{"compound": "ReCoBe", "space_group": "Imma", "system": "(110) surface", "method": "r²SCAN", "surface energy γ [J/m2]": 3.39}
{"compound": "tetragonal Ni₃Co₃Fe(103)", "space_group": "I4mm, #107", "method": "r²SCAN", "surface energy γ [J/m2]": 2.55}
{"compound": "SrAlSi5O2N7", "space_group": "P1", "system": "(010) surface", "method": "r²SCAN", "surface energy γ [J/m2]": 1.79}
{"compound": "hexagonal GaMn₆ZrGe₅(10-11)", "space_group": "P-6m2, #187", "method": "r²SCAN", "surface energy γ [J/m2]": 1.54}
{"compound": "tetragonal Mg₂LaH₇(100)", "space_group": "P4₁2₁2, #92", "method": "r²SCAN", "surface energy γ [J/m2]": 0.61}
{"compound": "monoclinic ordered ZnSnAs₁.₅P₀.₅(110)", "space_group": "C2, #5", "method": "r²SCAN+rVV10", "remark": "may be polar", "surface energy γ [J/m2]": 0.96}
{"compound": "Li7TaO6", "space_group": "P1", "system": "(111) surface", "method": "r²SCAN", "remark": "may be polar", "surface energy γ [J/m2]": 0.81}
{"compound": "MnV2O4", "space_group": "Fd-3m", "system": "(100) surface", "method": "r²SCAN", "surface energy γ [J/m2]": 1.37}
{"compound": "monoclinic GaFe₆(42-1)", "space_group": "C2/m, #12", "method": "r²SCAN", "surface energy γ [J/m2]": 2.26}
{"compound": "trigonal Ga₂ZnAu₂(01-12)", "space_group": "P-3m1, #164", "method": "r²SCAN", "surface energy γ [J/m2]": 0.69}
{"compound": "Fe13Co2", "space_group": "C2/m", "system": "(201) surface", "method": "r²SCAN", "surface energy γ [J/m2]": 2.71}
{"compound": "B2 AlTi(211)", "space_group": "Pm-3m, #221", "method": "r²SCAN", "remark": "perhaps lowered by a distortion", "surface energy γ [J/m2]": 1.74}
{"compound": "Cs2LiScCl6", "space_group": "R-3m", "system": "(10-14) surface", "method": "r²SCAN", "surface energy γ [J/m2]": 0.20}
{"compound": "tetragonal Ni₅TiSc₄(105)", "space_group": "P4/mmm, #123", "system": "NM calculation", "method": "r²SCAN", "surface energy γ [J/m2]": 1.51}
{"compound": "tetragonal SnHgK₂Se₄(211)", "space_group": "I-42m, #121", "method": "r²SCAN", "surface energy γ [J/m2]": 0.34}
{"compound": "RuIn3", "space_group": "P42/mnm", "system": "(100) surface", "method": "r²SCAN", "surface energy γ [J/m2]": 1.25}
{"compound": "EuZnSi", "space_group": "P63/mmc", "system": "(10-12) surface", "method": "r²SCAN", "surface energy γ [J/m2]": 1.02}
{"compound": "orthorhombic RhMn₂(131)", "space_group": "Cmcm, #63", "method": "r²SCAN", "surface energy γ [J/m2]": 1.87}
{"compound": "CaMg2Sb2", "space_group": "P-3m1", "system": "(20-21) surface", "method": "r²SCAN", "surface energy γ [J/m2]": 0.62}
{"compound": "cubic ScLiSe₂(100)", "space_group": "Fd-3m, #227", "method": "r²SCAN+rVV10", "surface energy γ [J/m2]": 0.55}
{"compound": "Li5Hf3Se8", "space_group": "P4332", "system": "(110) surface", "method": "r²SCAN+rVV10", "remark": "perhaps lowered by a distortion", "surface energy γ [J/m2]": 0.69}
{"compound": "orthorhombic AlNiNb(011)", "space_group": "Amm2, #38", "method": "r²SCAN", "surface energy γ [J/m2]": 2.42}
{"compound": "orthorhombic V₃Ca₅O₁₂(110)", "space_group": "Pnma, #62", "method": "r²SCAN", "remark": "perhaps lowered by a distortion", "surface energy γ [J/m2]": 0.76}
{"compound": "orthorhombic CaLiP(201)", "space_group": "Pnma, #62", "method": "r²SCAN", "surface energy γ [J/m2]": 0.99}